First-principles data

| formula | system | method | remark | ground-state partial charge on Si from Bader analysis [e] | Bader atomic charge q(Si) in the core-hole final state, hole charge counted [e] |
|---|---|---|---|---|---|
| trimethylsilylated α-cristobalite SiO2(101) (2.4 OSiMe3/nm², 2.4 OH/nm²) | surface Si atom (bonded to 3 O, and to O of the adsorbate; 3.8 Å below the adsorbate-free surface's top heavy atom) beside adsorbed atomic O, θ = 0.61 nm⁻² | r2SCAN on r2SCAN+rVV10 geometries | one of several forms of this termination; at best metastable, as a reacted form is lower; a bond of the surface opens | 3.23 | 3.48 |
| bare (0001) β-Si3N4 | surface Si atom (bonded to 3 N, and to Cl of the adsorbate; 0.2 Å below the adsorbate-free surface's top heavy atom) beside reacted AlMe2Cl (split into Al (on N), 2 × CH3 (on Si) and Cl (on Si)), θ = 0.67 nm⁻² | r2SCAN on r2SCAN+rVV10 geometries | the surface is metastable, as it has a lower form; other products may be lower | 3.02 | 2.80 |